DFT results

Formula	Space group	Case	Functional	Remark	Result
TaSi2	P3112	Ru substituting for Ta, 1 in 9	HSE06 hybrid DFT	-	mean density of states in a window of roughly ±0.4 eV centred on EF 0.209 states/eV per atom
NiB	Pnma	-	r2SCAN+rVV10	-	mean density of states in a window of roughly ±0.4 eV centred on EF 0.389 states/eV per atom
Cu1 Sb1 Ti1	I4/mmm	Cu_i^{0} center, calculated in a cell of 30 atoms	HSE06 hybrid DFT	-	mean density of states in a window of roughly ±0.4 eV centred on EF 0.450 states/eV per atom
Pd3NiGa4	R3	Au substituting for Ni, 1 in 4	HSE06 hybrid DFT	-	mean density of states in a window of roughly ±0.4 eV centred on EF 0.209 states/eV per atom
cubic BaNbO3	-	Y_Ba center, substitution level 1/8	r2SCAN meta-GGA	doubtful	mean density of states in a window of roughly ±0.4 eV centred on EF 0.303 states/eV per atom
In4 Sr1 Y3	P4/mmm	-	r2SCAN meta-GGA	-	mean density of states in a window of roughly ±0.4 eV centred on EF 0.538 states/eV per atom
Co5 Ni4 Ru1	Pm	Mn_Co center (site 3 of 5), Mn doping level: 20%	HISS	-	mean density of states in a window of roughly ±0.4 eV centred on EF 0.251 states/eV per atom; spin polarization around the Fermi energy -20.42 %; total magnetization of the cell 16.73 μB; highest spin moment of any atom 4.018 μB
Nb1 S5 Te3 W3	P3m1	Cl_Te center (site 1 of 3), substitution level 1/12	r2SCAN meta-GGA	doubtful: the cells may differ in a second way, such as a distortion that only some of them made, so their differences needn't come from the stated change	mean density of states in a window of roughly ±0.4 eV centred on EF 0.286 states/eV per atom
CaLaPd4Ge2	P-6m2	Al substituting for Ge, 1 in 8	HISS	-	mean density of states in a window of roughly ±0.4 eV centred on EF 0.434 states/eV per atom
Bi6 Ca1 La1	P4/mmm	As_Bi center (next to 8 Bi and 4 Ca), substitution level 1/24	HSE12	-	mean density of states in a window of roughly ±0.4 eV centred on EF 0.438 states/eV per atom
Cu2 La1 Sb1 Sn1	Cmme	Pd_Cu center (5-fold site), substitution level 1/12	r2SCAN+SOC	-	mean density of states in a window of roughly ±0.4 eV centred on EF 0.216 states/eV per atom
As3 Sr5	P6_3/mcm	-	HSE06 hybrid DFT	-	mean density of states in a window of roughly ±0.4 eV centred on EF 0.203 states/eV per atom
Co1 Ga1 V2	P4/mmm	Vac_Ga^{0} center, calculated in a cell of 32 atoms	r2SCAN+rVV10	-	mean density of states in a window of roughly ±0.4 eV centred on EF 1.042 states/eV per atom
Ir1 Mg1 O6 Zn2	R3	H_i^{0} center, calculated in a cell of 40 atoms	rev-vdW-DF2	-	mean density of states in a window of roughly ±0.4 eV centred on EF 0.528 states/eV per atom
Bi1 Ge1 Sc2 Te2 Y2	P2/m	-	r2SCAN+SOC	-	mean density of states in a window of roughly ±0.4 eV centred on EF 0.355 states/eV per atom; energy of mixing ΔE_mix (reference states: Sc4GeBiTe2 and Y4GeBiTe2, both in space group P2/m) 39.76 meV/atom
ZrOsAs	P31m	Sb substituting for As (next to 6 Os and 3 Zr), 1 in 9	HSE06 hybrid DFT	doubtful: the cells may differ in a second way, such as a distortion that only some of them made, so their differences needn't come from the stated change	mean density of states in a window of roughly ±0.4 eV centred on EF 0.347 states/eV per atom
Ta3Bi2S6	P63/mcm	Fe substituting for Bi, 1 in 8	r2SCAN+rVV10	-	mean density of states in a window of roughly ±0.4 eV centred on EF 0.336 states/eV per atom; spin polarization around the Fermi energy -5.29 %; total magnetization of the cell 2.318 μB; highest spin moment of any atom 2.568 μB
β1-Cu3Al	Fm-3m	Zn_Cu center (next to 8 Cu), Zn doping level: 8.33%	DFT (PBEsol)	doubtful	mean density of states in a window of roughly ±0.4 eV centred on EF 0.298 states/eV per atom
In1 Pt1 V6	Pm-3	Pt_In^{0} center, calculated in a cell of 32 atoms	mBEEF	-	mean density of states in a window of roughly ±0.4 eV centred on EF 1.149 states/eV per atom
Cu1 Ga2 Pt1 Y1	P4/nmm	Sc_Y center, substitution level 1/6	DFT (PBEsol)	doubtful: it relaxed to a cell whose proportions differ from the given one's by over 8%	mean density of states in a window of roughly ±0.4 eV centred on EF 0.526 states/eV per atom
Cr2 Pd9 Sb1	P4/mmm	V_Cr^{0} center, calculated in a cell of 24 atoms	HSE06 hybrid DFT	-	mean density of states in a window of roughly ±0.4 eV centred on EF 0.569 states/eV per atom; spin polarization around the Fermi energy 36.60 %; total magnetization of the cell 8.931 μB; highest spin moment of any atom 3.718 μB
ZrPd14In	P4/mmm	neutral Pd vacancy (site 2 of 5), 32-atom cell	r2SCAN+SOC	-	mean density of states in a window of roughly ±0.4 eV centred on EF 0.958 states/eV per atom
Cu3 Hf5	P4/mmm	Hf_Cu^{0} center (13-fold site), calculated in a cell of 32 atoms	r2SCAN meta-GGA	-	mean density of states in a window of roughly ±0.4 eV centred on EF 0.779 states/eV per atom
Ag6 Ba2 Sr1	P6/mmm	Pb_Ag center, Pb doping level: 5.56%	r2SCAN meta-GGA	-	mean density of states in a window of roughly ±0.4 eV centred on EF 0.424 states/eV per atom